Calculated properties

We ran r2SCAN molecular dynamics on the recoil ejection of O from the surface of initially bare Ru(10-10), then modified (added O: 6.5 per nm²) (kick along the outward normal to the O atom, which has 3 O-Ru bonds to the surface and is outermost, 0.92 nm² cell at 0 K, one trajectory after a recoil of 6.101 eV) and found that its maximum attractive force on the departing O atom is 4.69 eV/Å, its upward displacement of the O atom at maximum force is 0.62 angstrom, its exit angle relative to the surface normal as the oxygen breaks free is 52 degrees, its kinetic energy of the outgoing oxygen atom transverse to the surface normal as it comes free is 0.37 eV, its slab KE as O clears the surface is 0.12 eV and its maximum slab-atom displacement d_max as the O clears the surface is 0.20 angstrom. When the recoil ejection of O from the surface of (110) surface of aluminum, initially bare, with 2.2 oxygen atoms added per square nanometer (kick along the outward normal to the O atom, which has 3 O-Al bonds to the surface and is outermost, 0.90 nm² cell at 0 K, one trajectory after a recoil of 9.691 eV) is calculated with r2SCAN molecular dynamics, the maximum attractive force on the departing O atom is 4.73 eV/Å, the upward displacement of the O atom at maximum force is 1.16 angstrom, the exit angle relative to the surface normal as the oxygen breaks free is 26 degrees, the kinetic energy of the outgoing oxygen atom transverse to the surface normal as it comes free is 0.25 eV, the slab KE as O clears the surface is 0.48 eV and the maximum slab-atom displacement d_max as the O clears the surface is 0.72 angstrom.